First-principles data

Calculations on a nearest-neighbor Se_{As}–H_{i} pair in zinc-blende GaAs (F-43m) (charge +1, spin 1/2, about C3v symmetry, nucleus: As with 4 Ga at 2.44 to 2.45 Å, 8.56 Å from the atom with the most spin, mean of 3 alike) with DD-PBE0 on HSE06 geometries (remark: this charge is never the stable one) yield a ⁷⁵As nuclear quadrupole coupling constant of -6.57 MHz and a Voronoi spin population of the atom of 0.013 electrons.

Calculations on the reaction HfBr3* + F* + SiBr4(g) → HfBr4* + SiFBr3(g) at a top Hf atom (originally bonded to 6 F; already out on the surface, 6.3 Å from its lattice site) on fluorinated m-HfO2(-111) with 18.3 F/nm² (in a rebuilt form of the surface, 1.31 nm² cell) with rev-vdW-DF2//r2SCAN+rVV10 (remark: not checked against measurements; a state may be metastable; the surface has many rebuilt forms, and lower ones may exist; the surface is metastable, as it has a lower form) yield a ΔE_uptake of the ligand of 0.04 eV.

Calculations on the reaction Si-H* + AlMe3 → Si-AlMe2* + CH4 (ligand exchange on a hydrogen-ended surface) on 4H-SiC(0001):H, one H atom per outermost Si (0.98 nm² cell) with HSE06-D3(BJ)//r2SCAN+rVV10 (remark: on the hexagonally stacked one of this polytype's two terraces) yield a calculated thin-slab Eg including surface states prior to reaction of 3.44 eV, a highest occupied orbital energy E_HOMO of the unreacted slab (vacuum level at zero) of -6.51 eV, a pre-reaction slab LUMO (vs. vacuum) of -3.07 eV, a calculated band gap Eg of the thin slab with surface states at the transition-state geometry of 3.22 eV, a calculated band gap of the thin slab after the reaction step (surface states included, any gas-phase product removed) of 3.44 eV and a highest occupied orbital energy E_HOMO of the reacted slab (vacuum level at zero, any gaseous product desorbed) of -6.34 eV.

With ωB97M-V//ωB97X-D3(BJ), we obtain for the homogeneous gas-phase protolytic reaction between AlH(CH3)(NH2) and NH3 producing AlH(NH2)2 and CH4 a molar reaction enthalpy ΔrH at T = 298 K of -90.3 kJ mol⁻¹, a reaction Gibbs energy ΔrG at 100 °C and 1 bar of -83.5 kJ mol⁻¹, a reaction Gibbs energy ΔrG at 200 °C and 1 bar of -82.1 kJ mol⁻¹, a reaction Gibbs energy ΔrG at 300 °C and 1 bar of -80.7 kJ mol⁻¹ and a reaction Gibbs energy ΔrG at 400 °C and 1 bar of -79.3 kJ mol⁻¹.